DFT results

hydroxylated monoclinic ZrO2(-111), with 4.5 bridging OH per nm², reaction [C5H13O2Si]* + Ru(EtCp)2 → EtCp* + [C5H13O2Si]Ru(EtCp)* (Ru(EtCp)2 = bis(ethylcyclopentadienyl)ruthenium) at a full inhibitor layer of trimethoxy(propyl)silane (bound by Si(nPr)(OMe)3 + H* → SiC5H13O2* + CH4O; 2.3 per nm²), 1.33 nm² cell | rev-vdW-DF2//r²SCAN+rVV10 (remark: not checked against measurements; from a constrained structure, not a true saddle) | apparent barrier (transition state vs. separated reactants): 4.85 eV | activation barrier from the adsorbed state: 5.42 eV
β-Si3N4(0001) with 6.0 OH and 6.0 NH per nm², reaction O-H* + MoO2Cl2 → O-MoO2Cl* + HCl at a full inhibitor layer of bis(dimethylamino)dimethylsilane (bound by SiMe2(NMe2)2 + H* → SiC4H12N* + C2H7N; 2.0 per nm²), 1.50 nm² cell | HSE06-D3(BJ)//r²SCAN+rVV10 (remark: not checked against measurements; an unconfirmed saddle; the slab has a lower form) | apparent barrier (transition state vs. separated reactants): 1.00 eV | activation barrier from the adsorbed state: 1.67 eV
porous organosilicate glass (SiCOH) with two methyl groups to three Si (modelled as Si27C18O45H54), reaction Si-CH3 + HCl → Si-Cl + CH4 of one molecule with one Si-CH3 bond, at one 1.83 Å bond picked as typical, with the attacked Si bonded to 3 O and 1 C, and the leaving C to 3 H and 1 Si at angles of 110°, 111° and 111° to the bond | PBE0-D3(BJ) on r²SCAN+rVV10 geometries (remark: barely checked against measurements; the glass is a bond-switching model; probably about 0.2 eV too low, to judge by coupled cluster on molecules) | ΔE‡ (relative to the separated gas molecule and glass): 1.69 eV | ΔE‡ relative to the molecule's lowest minimum beside the bond: 2.09 eV
amorphous HfO2 film surface with an areal OH density of 6.7/nm², reaction O-[C6H11]* + HfCp(NMe2)3 → O-Hf(C5H5)(NMe2)2* + [C6H11]NMe2 (HfCp(NMe2)3 = (cyclopentadienyl)tris(dimethylamido)hafnium) at a full inhibitor layer of 3-hexyne (bound by hexyne + H* → C6H11*; 2.5 per nm²), lateral cell area: 1.19 nm² | HSE06-D3(BJ)//r²SCAN+rVV10 (remark: not checked against measurements; a higher saddle may lie on the way; an unconfirmed saddle; one patch of a glass that a learned potential made) | apparent barrier (transition state vs. separated reactants): 1.75 eV | activation barrier from the adsorbed state: 2.55 eV
model native oxide of Mo: a-MoO3, 4.1 OH nm⁻², reaction O-H* + MoCl5 → O-MoCl4* + HCl at a full inhibitor layer of aniline (bound by aniline + OH* → C6H6N* + H2O; 2.7 per nm²), lateral cell area: 1.46 nm² | optB88-vdW//r²SCAN+rVV10 (remark: not checked against measurements; a higher saddle may lie on the way; a structure isn't fully relaxed; from a constrained structure, not a true saddle; one patch of a glass that a learned potential made) | apparent barrier (transition state vs. separated reactants): -0.68 eV | activation barrier from the adsorbed state: 0.65 eV | E_TS(inhibited) − E_TS(uninhibited), each at its best site: -0.24 eV
clean (110) surface of tungsten, reaction MoOCl4 → MoOCl3* + Cl* at a full inhibitor layer of trimethoxy(propyl)silane (bound by Si(nPr)(OMe)3 → SiC5H13O2* + CH2O* + ½ H2; 2.0 per nm²), less one molecule per cell,, lateral cell area: 1.48 nm² | rev-vdW-DF2//r²SCAN+rVV10 (remark: not checked against measurements; an unconfirmed saddle; other bonds change too; the reference layer relaxed to a lower form) | apparent barrier (transition state vs. separated reactants): -5.74 eV | activation barrier from the adsorbed state: 0.11 eV
clean (0001) surface of ruthenium, reaction Ru(cymene)(chd) → Ru(cymene)* + chd* (Ru(cymene)(chd) = (1,3-cyclohexadiene)(p-cymene)ruthenium) at a full inhibitor layer of (dimethylamino)trimethylsilane (bound by SiMe3(NMe2) → SiC5H14N* + ½ H2; 1.9 per nm²), less one molecule per cell,, lateral cell area: 1.57 nm² | optB88-vdW//r²SCAN+rVV10 (remark: not checked against measurements; a spectator ligand has slipped on or left its metal; an unconfirmed saddle) | apparent barrier (transition state vs. separated reactants): -0.64 eV | activation barrier from the adsorbed state: 1.10 eV | E_TS(inhibited) − E_TS(uninhibited), each at its best site: 1.42 eV
clean TiN(100), reaction [C4H7O]* + RuCp2 → C5H5* + [C4H7O]Ru(C5H5)* (RuCp2 = bis(cyclopentadienyl)ruthenium) at a full inhibitor layer of butanal (bound by butanal → C4H7O* + ½ H2; 5.6 per nm²), less one molecule per cell,, lateral cell area: 1.78 nm² | rev-vdW-DF2//r²SCAN+rVV10 (remark: not checked against measurements; from a constrained structure, not a true saddle; the constraint may raise the top) | apparent barrier (transition state vs. separated reactants): 3.18 eV | activation barrier from the adsorbed state: 3.66 eV
PSG with a 1:8 P:Si atomic ratio (modeled as Si32P4O74), reaction P-O + HCl → P-Cl + H-O of one molecule with one P-O bond, for cleavage of one typical 1.56 Å bond between the P under attack (bound to 4 O) and the departing O (bound to 1 P and 1 Si, bond angle 144°) | r²SCAN+rVV10 (remark: barely checked against measurements; the glass is a bond-switching model; other bonds change too; probably about 0.2 eV too low, to judge by coupled cluster on molecules; the highest of 2 saddles; a higher saddle may lie on the way) | ΔE‡ (relative to the separated gas molecule and glass): 2.24 eV | ΔE‡ relative to the molecule's lowest minimum beside the bond: 2.72 eV
amorphous SiO2 film surface with an areal OH density of 4.1/nm², reaction [C4H10O2Si]H* + RuO4 → [C4H10O2Si]ORuO2(OH)* at a full inhibitor layer of butyltrihydroxysilane (bound by Si(nBu)(OH)3 + H* → SiC4H11O2* + H2O; 2.8 per nm²), lateral cell area: 1.45 nm² | r²SCAN+rVV10 (remark: not checked against measurements; one patch of a glass that a learned potential made; the slab has a lower form) | apparent barrier (transition state vs. separated reactants): 0.70 eV | activation barrier from the adsorbed state: 1.18 eV | ΔE, separated reactants → adsorbed products: -0.85 eV
amorphous Al2O3 film surface with an areal OH density of 7.2/nm², reaction O-H* + HBpin → O-B(pin)* + H2 (HBpin = pinacolborane), lateral cell area: 1.11 nm² | HSE06-D3(BJ)//r²SCAN+rVV10 (remark: r2SCAN+rVV10 missed its lab check on barriers; a higher saddle may lie on the way; one patch of a glass that a learned potential made; other bonds change too; the slab has a lower form) | apparent barrier (transition state vs. separated reactants): -0.52 eV
bare WC(0001), ending in W, reaction Ru(EtCp)2 → C14H17Ru* + H* (by C-H scission; Ru(EtCp)2 = bis(ethylcyclopentadienyl)ruthenium) at a full inhibitor layer of aniline (bound by aniline → C6H6N* + ½ H2; 3.4 per nm²), lateral cell area: 0.88 nm² | optB88-vdW//r²SCAN+rVV10 (remark: not checked against measurements; an unconfirmed saddle; other bonds change too) | apparent barrier (transition state vs. separated reactants): 0.54 eV | E_TS(inhibited) − E_TS(uninhibited), each at its best site: 2.93 eV
clean (111) surface of platinum, reaction MoO2Cl2 → MoO2Cl* + Cl* at a full inhibitor layer of acetylacetone (enol) (bound by Hacac → C5H7O2* + ½ H2; 2.4 per nm²), less one molecule per cell,, lateral cell area: 1.67 nm² | rev-vdW-DF2//r²SCAN+rVV10 (remark: not checked against measurements) | apparent barrier (transition state vs. separated reactants): -1.40 eV | activation barrier from the adsorbed state: 0.10 eV | E_TS(inhibited) − E_TS(uninhibited), each at its best site: -0.31 eV | ΔE, separated reactants → adsorbed products: -1.49 eV
Si(100)-(2×1):OH,H (one pair per dimer, OH confined to one side of the dimer row), reaction O-[C3H9Si]* + MoO2Cl2 → O-MoOCl2(O[C3H9Si])* at a full inhibitor layer of (dimethylamino)trimethylsilane (bound by SiMe3(NMe2) + H* → SiC3H9* + C2H7N; 3.4 per nm²), less one molecule per cell,, lateral cell area: 1.18 nm² | optB88-vdW//r²SCAN+rVV10 (remark: not checked against measurements) | apparent barrier (transition state vs. separated reactants): 0.61 eV | activation barrier from the adsorbed state: 1.50 eV | ΔE, separated reactants → adsorbed products: -0.75 eV
amorphous TiO2 film surface with an areal OH density of 4.1/nm², reaction O-H* + Hf(NMe2)4 → O-Hf(NMe2)3* + HNMe2 (Hf(NMe2)4 = tetrakis(dimethylamido)hafnium) at a full inhibitor layer of butylphosphonic acid (bound by BuPO3H2 + OH* → PC4H10O3* + H2O; 3.4 per nm²), less one molecule per cell,, lateral cell area: 1.46 nm² | optB88-vdW//r²SCAN+rVV10 (remark: not checked against measurements; an unconfirmed saddle; one patch of a glass that a learned potential made; the reference layer relaxed to a lower form) | apparent barrier (transition state vs. separated reactants): -0.04 eV | activation barrier from the adsorbed state: 0.98 eV | E_TS(inhibited) − E_TS(uninhibited), each at its best site: 2.13 eV
clean (110) surface of molybdenum, reaction Mo(C6H6)2 → C12H11Mo* + H* (by C-H scission) at a full inhibitor layer of butanethiol (bound by BuSH → C4H9S* + ½ H2; 5.9 per nm²), less one molecule per cell,, lateral cell area: 1.54 nm² | r²SCAN+rVV10 (remark: not checked against measurements; a spectator ligand has slipped on or left its metal; a structure isn't fully relaxed) | apparent barrier (transition state vs. separated reactants): 2.62 eV | E_TS(inhibited) − E_TS(uninhibited), each at its best site: 5.97 eV | ΔE, separated reactants → adsorbed products: 1.48 eV
methylated silica glass (SiCOH) with equal numbers of methyl groups and Si atoms (simulation cell Si22C22O33H66), reaction Si-O + HBr → Si-Br + H-O of one molecule with one Si-O bond, at one 1.65 Å bond selected for a low product energy, attacked Si coordinated by 3 O and 1 C, leaving O by 2 Si, Si–O–Si angle 128° | r²SCAN on r²SCAN+rVV10 geometries (remark: barely checked against measurements; the glass is a bond-switching model; probably about 0.2 eV too low, to judge by coupled cluster on molecules) | ΔE‡ (relative to the separated gas molecule and glass): 1.37 eV | ΔE‡ relative to the molecule's lowest minimum beside the bond: 1.26 eV
Cu2O(100) with 5.6 bridging OH per nm² (a model of copper's native oxide), reaction [C4H12NSi]* + Ru(tmm)(CO)3 → [C4H12NSi]Ru(tmm)(CO)2* + CO (Ru(tmm)(CO)3 = tricarbonyl(trimethylenemethane)ruthenium) at a full inhibitor layer of bis(dimethylamino)dimethylsilane (bound by SiMe2(NMe2)2 + H* → SiC4H12N* + C2H7N; 1.4 per nm²), less one molecule per cell,, 1.43 nm² cell | rev-vdW-DF2//r²SCAN+rVV10 (remark: not checked against measurements; an unconfirmed saddle) | apparent barrier (transition state vs. separated reactants): 1.56 eV | activation barrier from the adsorbed state: 2.13 eV
bare Cu(111), reaction CoCp2 → C10H9Co* + H* (by C-H scission; CoCp2 = bis(cyclopentadienyl)cobalt) at a full inhibitor layer of acetic acid (bound by AcOH → C2H3O2* + ½ H2; 6.7 per nm²), less one molecule per cell,, 1.48 nm² cell | rev-vdW-DF2//r²SCAN+rVV10 (remark: not checked against measurements; the inhibitors move aside, over an unknown barrier) | apparent barrier (transition state vs. separated reactants): 1.40 eV | activation barrier from the adsorbed state: 2.10 eV | E_TS(inhibited) − E_TS(uninhibited), each at its best site: 1.40 eV | ΔE, separated reactants → adsorbed products: 0.87 eV
hydrogenated amorphous silicon carbide (SiC:H) with 42% H (modelled as Si40C44H60), reaction Si-H + HF → Si-F + H2 of one molecule with one Si-H bond, at one 1.49 Å bond picked for a low transition state, with the attacked Si bonded to H at 1.49, C at 1.86, C at 1.90 and C at 1.92 Å, and the leaving H to 1 Si | rev-vdW-DF2 on r²SCAN+rVV10 geometries (remark: barely checked against measurements; the glass is a bond-switching model; probably about 0.2 eV too low, to judge by coupled cluster on molecules) | ΔE‡ (relative to the separated gas molecule and glass): 0.77 eV | ΔE‡ relative to the molecule's lowest minimum beside the bond: 1.12 eV
amorphous WO3, OH coverage 4.1 nm⁻² (native WOx model), reaction MoCl5 → MoCl4* + Cl* at a full inhibitor layer of butanethiol (bound by BuSH + OH* → C4H9S* + H2O; 4.1 per nm²), less one molecule per cell,, lateral cell area: 1.46 nm² | optB88-vdW//r²SCAN+rVV10 (remark: not checked against measurements; from a constrained structure, not a true saddle; one patch of a glass that a learned potential made) | apparent barrier (transition state vs. separated reactants): -0.09 eV | activation barrier from the adsorbed state: 1.46 eV | E_TS(inhibited) − E_TS(uninhibited), each at its best site: 0.73 eV
bare C54-TiSi2(001) slab, reaction MoO2Cl2 → MoOCl2* + O* at a full inhibitor layer of aniline (bound by aniline → C6H6N* + H*; 4.5 per nm²), lateral cell area: 1.57 nm² | optB88-vdW//r²SCAN+rVV10 (remark: not checked against measurements; the slab has a lower form; the top may be a constrained point on the way into the layer) | apparent barrier (transition state vs. separated reactants): 0.86 eV | E_TS(inhibited) − E_TS(uninhibited), each at its best site: 5.81 eV
amorphous Ta2O5 film surface with an areal OH density of 4.7/nm², reaction [C2H3O2]* + Ru(tmm)(CO)3 → [C2H3O2]Ru(tmm)(CO)2* + CO (Ru(tmm)(CO)3 = tricarbonyl(trimethylenemethane)ruthenium) at a full inhibitor layer of acetic acid (bound by AcOH + OH* → C2H3O2* + H2O; 3.9 per nm²), less one molecule per cell,, lateral cell area: 1.27 nm² | ωB97M-V//r²SCAN+rVV10 (remark: not checked against measurements; from a constrained structure, not a true saddle; one patch of a glass that a learned potential made; the slab has a lower form) | apparent barrier (transition state vs. separated reactants): 0.70 eV | activation barrier from the adsorbed state: 1.91 eV
glassy MgSiO3, reaction Si-O + NH3 → Si-NH2 + H-O of one molecule with one Si-O bond, for cleavage of one typical 1.62 Å bond between the Si under attack (bound to 4 O) and the departing O (bound to 1 Si and 3 Mg, at 80°, 128° and 139° to that bond) | PBE0-D3(BJ) on r²SCAN+rVV10 geometries (remark: barely checked against measurements; a learned potential made the glass; other bonds change too; probably about 0.2 eV too low, to judge by coupled cluster on molecules; the search is unsure in glasses with a metal; the highest of 3 saddles; counted from a lower form of the glass) | ΔE‡ (relative to the separated gas molecule and glass): 2.49 eV
clean Si(001)-2×1, reaction PH3(g) → PH2* + H* (dissociative adsorption; PH2 goes to the Si atom and H to the As atom) at the two atoms of one dimer (bare Si and bare As), 2.36 nm² cell | rev-vdW-DF2//r²SCAN+rVV10 (remark: r2SCAN+rVV10 missed its lab check on barriers; a higher saddle may lie on the way) | apparent activation energy (TS relative to the separated reactants): 0.05 eV | reverse activation barrier E_a(rev): 1.05 eV